Calculated properties

* amorphous gallium zinc oxide with an atomic Ga:Zn ratio of 1:5, O atom (neighbours Ga at 1.82 Å (which has 3 O), Ga at 1.86 Å (4 O), Zn at 1.96 Å (4 O); 3.21 Å from the defect) at an O vacancy holding one H (charge 0; as H on metal; the missing O was bonded to 1 Ga and 2 Zn; nearest metals Zn at 1.8 Å, Zn at 2.1 Å, Zn at 2.7 Å, Ga at 2.7 Å and Zn at 2.8 Å): DFT (r2SCAN) (remark: a learned potential made the glass; this form is never the stable one in HSE06) net s spin on the atom (in its PAW sphere) 0.006 electrons, net p spin on the atom (in its PAW sphere) 0.074 electrons
* InGaZnO4 in a low-density amorphous state at 5.24 g/cm³, Ga atom (neighbours O at 1.81, 1.87 and 1.87 Å; nearest metal Ga at 2.92 Å; 2.26 Å from the defect) with the most spin in its sphere at an O vacancy holding one H (charge 0; as H on metal; the missing O was bonded to 2 Ga and 1 Zn; nearest metals Ga at 1.7 Å, Zn at 2.0 Å, Ga at 2.3 Å, Zn at 3.0 Å and Zn at 3.4 Å): LAK on r2SCAN geometries (remark: a learned potential made the glass; it may ionize in a larger cell; this form is never the stable one in HSE06) net s spin on the atom (in its PAW sphere) 0.053 electrons, net p spin on the atom (in its PAW sphere) 0.071 electrons, net d spin on the atom (in its PAW sphere) 0.012 electrons
* amorphous phase of In-Ga-Zn-O with 2:1:3 cation stoichiometry, In atom (neighbours O at 2.15, 2.16, 2.19 and 2.44 Å; nearest metal Zn at 3.03 Å; 1.8 Å from the defect) with the most spin in its sphere at an O vacancy with one H 3.0 Å away (charge 0; as H on metal; the missing O was bonded to 2 In and 2 Zn; the metals nearest to the vacant site are In at 1.8 Å, Zn at 2.1 Å, Zn at 2.1 Å, Zn at 2.5 Å and Zn at 3.4 Å): HSE06 on r2SCAN geometries (remark: a learned potential made the glass; the structure isn't a minimum in HSE06; this form is never the stable one in HSE06) net s spin on the atom (in its PAW sphere) 0.116 electrons, net p spin on the atom (in its PAW sphere) 0.067 electrons, net d spin on the atom (in its PAW sphere) 0.007 electrons
* amorphous phase of In-Ga-Zn-O with 1:2:1 cation stoichiometry, H atom (neighbours Ga at 1.58 Å (which has 3 O); nearest O at 2.45 and 2.64 Å) at an O vacancy with one H 2.0 Å away (charge 0; as H on metal; the missing O was bonded to 2 Ga and 1 Zn; the metals nearest to the vacant site are Ga at 1.6 Å, Zn at 2.1 Å, Ga at 2.3 Å, Ga at 3.1 Å and Zn at 3.1 Å): HSE06 on r2SCAN geometries (remark: a learned potential made the glass; this form is never the stable one in HSE06) net s spin on the atom (in its PAW sphere) 0.008 electrons
* amorphous phase of In-Ga-Zn-O with 1:1:2 cation stoichiometry, In atom (neighbours O at 2.10, 2.11, 2.12, 2.39 and 2.48 Å; nearest metal Ga at 2.92 Å; 2.01 Å from the defect) at an O vacancy with one H 4.0 Å away (charge 0; as H on metal; the missing O was bonded to 2 In and 2 Zn; the metals nearest to the vacant site are Ga at 1.8 Å, In at 2.0 Å, Zn at 2.1 Å, Zn at 2.8 Å and Zn at 3.3 Å): DFT (r2SCAN) (remark: a learned potential made the glass; this form is never the stable one in HSE06) net s spin on the atom (in its PAW sphere) 0.021 electrons, net p spin on the atom (in its PAW sphere) 0.021 electrons, net d spin on the atom (in its PAW sphere) 0.007 electrons
* amorphous indium gallium oxide with an atomic In:Ga ratio of 2:1, O atom (neighbours Ga at 1.88 Å (which has 4 O), In at 2.11 Å (3 O), In at 2.23 Å (6 O), In at 2.47 Å (6 O); 3.99 Å from the defect) at an O vacancy holding one H (charge 0; as H on metal; the missing O was bonded to 2 In and 2 Ga; nearest metals Ga at 1.9 Å, Ga at 2.1 Å, In at 2.2 Å, In at 2.6 Å and Ga at 3.4 Å): LAK on r2SCAN geometries (remark: a learned potential made the glass; the structure isn't a minimum in HSE06; it may ionize in a larger cell; this form is never the stable one in HSE06) net s spin on the atom (in its PAW sphere) 0.005 electrons, net p spin on the atom (in its PAW sphere) 0.047 electrons
* amorphous gallium zinc oxide with an atomic Ga:Zn ratio of 5:1, Ga atom (neighbours O at 1.87, 1.94, 1.98 and 2.08 Å; H at 1.65 Å; nearest metal Ga at 2.98 Å; 1.65 Å from the defect) at an O vacancy holding one H (charge 0; as H on metal; the missing O was bonded to 3 Ga; nearest metals Ga at 1.8 Å, Ga at 1.9 Å, Ga at 2.5 Å, Ga at 3.0 Å and Zn at 3.0 Å): HSE06 on r2SCAN geometries (remark: a learned potential made the glass; this form is never the stable one in HSE06) net s spin on the atom (in its PAW sphere) 0.023 electrons, net p spin on the atom (in its PAW sphere) 0.021 electrons, net d spin on the atom (in its PAW sphere) 0.005 electrons
* amorphous gallium zinc oxide with an atomic Ga:Zn ratio of 1:1, Zn atom (neighbours O at 2.00, 2.01 and 2.03 Å; H at 1.62 Å; nearest metal Ga at 2.77 Å; 1.59 Å from the defect) at an O vacancy holding one H (charge 0; as H on metal; the missing O was bonded to 1 Ga and 2 Zn; nearest metals Zn at 1.6 Å, Ga at 1.9 Å, Zn at 1.9 Å, Ga at 3.3 Å and Ga at 3.4 Å): LAK on r2SCAN geometries (remark: a learned potential made the glass; this form is never the stable one in HSE06) net s spin on the atom (in its PAW sphere) -0.006 electrons, net p spin on the atom (in its PAW sphere) 0.011 electrons, net d spin on the atom (in its PAW sphere) 0.030 electrons
* amorphous phase of In-Ga-Zn-O with 2:3:1 cation stoichiometry, In atom (neighbours O at 2.08, 2.11, 2.13, 2.25, 2.31 and 2.35 Å; nearest metal Ga at 3.00 Å; 6.2 Å from the defect) at an O vacancy holding one H (charge 0; as H on metal; the missing O was bonded to 1 In, 2 Ga and 1 Zn; nearest metals Ga at 1.8 Å, Ga at 2.2 Å, In at 2.4 Å, Zn at 2.9 Å and Ga at 3.6 Å): LAK on r2SCAN geometries (remark: a learned potential made the glass; it may ionize in a larger cell; this form is never the stable one in HSE06) net s spin on the atom (in its PAW sphere) 0.003 electrons, net p spin on the atom (in its PAW sphere) 0.000 electrons, net d spin on the atom (in its PAW sphere) 0.000 electrons
* amorphous In-Ga oxide (In:Ga = 1:2), In atom (neighbours O at 2.09, 2.11, 2.11, 2.15 and 2.31 Å; nearest metal Ga at 3.09 Å; 4.06 Å from the defect) at an O vacancy holding one H (charge 0; as H on metal; the missing O was bonded to 2 In and 2 Ga; nearest metals Ga at 1.7 Å, Ga at 2.3 Å, In at 2.4 Å, In at 2.6 Å and Ga at 3.6 Å): DFT (r2SCAN) (remark: a learned potential made the glass; it may ionize in a larger cell; this form is never the stable one in HSE06) net s spin on the atom (in its PAW sphere) 0.004 electrons, net p spin on the atom (in its PAW sphere) 0.002 electrons, net d spin on the atom (in its PAW sphere) 0.001 electrons
* amorphous gallium zinc oxide with an atomic Ga:Zn ratio of 2:1, Ga atom (neighbours O at 1.85 and 1.92 Å; H at 1.69 Å; nearest metal Zn at 3.21 Å; 1.69 Å from the defect) with the most spin in its sphere at an O vacancy holding one H (charge 0; as H on metal; the missing O was bonded to 2 Ga and 1 Zn; nearest metals Zn at 1.7 Å, Ga at 2.1 Å, Ga at 2.5 Å, Ga at 3.0 Å and Ga at 3.2 Å): LAK on r2SCAN geometries (remark: a learned potential made the glass; it may ionize in a larger cell; this form is never the stable one in HSE06) net s spin on the atom (in its PAW sphere) 0.153 electrons, net p spin on the atom (in its PAW sphere) 0.100 electrons, net d spin on the atom (in its PAW sphere) 0.001 electrons
* amorphous Ga2O3, Ga atom (neighbours O at 1.83, 1.84 and 1.91 Å; H at 1.58 Å; nearest metal Ga at 3.04 Å; 1.58 Å from the defect) at an O vacancy with one H 3.4 Å away (charge 0; as H on metal; the missing O was bonded to 3 Ga; the metals nearest to the vacant site are Ga at 2.2 Å, Ga at 2.4 Å, Ga at 2.6 Å, Ga at 3.1 Å and Ga at 3.3 Å): LAK on r2SCAN geometries (remark: a learned potential made the glass; this form is never the stable one in HSE06) net s spin on the atom (in its PAW sphere) 0.001 electrons, net p spin on the atom (in its PAW sphere) 0.008 electrons, net d spin on the atom (in its PAW sphere) 0.000 electrons
* amorphous phase of In-Ga-Zn-O with 1:4:1 cation stoichiometry, H atom (neighbours In at 1.83 Å (which has 5 O); nearest O at 2.69 and 2.75 Å) at an O vacancy holding one H (charge 0; as H on metal; the missing O was bonded to 1 In, 1 Ga and 1 Zn; nearest metals Zn at 2.3 Å, Ga at 2.4 Å, In at 2.6 Å, Ga at 2.9 Å and Zn at 3.1 Å): HSE06 on r2SCAN geometries (remark: a learned potential made the glass; this form is never the stable one in HSE06) net s spin on the atom (in its PAW sphere) 0.003 electrons